Calculated properties

With SevenNet-l3i5 (machine-learned potential), we obtain for the (001) face of Ni₃Al₄ [C2/m] (13.6 Å film) a surface energy σ of 1.5 J m⁻².